{"compound": "Li2ZrCl6 (LZC)", "space_group": "P42/mnm", "method": "r2SCAN+rVV10", "formation energy per atom [eV atom⁻¹]": -2.15}